0.5 µm of Si, doped to 2e15 cm⁻³ / GGA-PBEsol / energy above the parent binary compounds: 0.0 meV per atom
Er4Cu(C2O4)2(HPO3)4(OH)·7H2O (space group #1) / an optimally tuned hybrid (PBE-based) / tuned percentage of short-range HF exchange: 34.3 % / second central moment of the Wannier function used in the tuning procedure: 1.99 Å²
Pt3Pb2 (space group #164) / r2SCAN+rVV10 / heat of formation: -0.1 eV atom⁻¹
Ge:Ga (N_Ga = 10^20 cm⁻³, T_growth = 800 °C) / VASP (PBEsol with hybrid band edges) / log₁₀ of the valence-band hole concentration in cm⁻³: 20.00 / log₁₀ of the concentration of compensating charges in cm⁻³: 12.85 / log₁₀ of the solute saturation concentration in cm⁻³: 20.58 / supersaturation in energy terms: -0.380 eV
NiAs-type TiS(11-20) / GGA-PBE / work function φ: 3.8 eV
BN: monolayer hexagonal BN with 3 C added and 1 N removed, structure bc6b81 / r²SCAN / E_rel (start = 0): -0.95 eV
Dy2Ru3Ge5 (space group #128) / r²SCAN (remark: 4f moments left out) / total magnetic moment per atom: 0.0 μ_B/atom
Ba2PdPt2 (space group #64) / r²SCAN / heat of formation: -0.8 eV atom⁻¹